First-principles data

At the DFT (PBEsol) level, a neutral Sc vacancy (6-fold site) in MgSc4ZnO8 (R3m) (28-atom cell) shows a net spin moment of the cell of 3 μB and a largest spin moment on one atom of 0.603 μB.
According to DFT (PBEsol), sodium zinc tin sulfide (Na$_{2}$ZnSnS$_{4}$) (I-42m) has a bulk modulus of 40 GPa.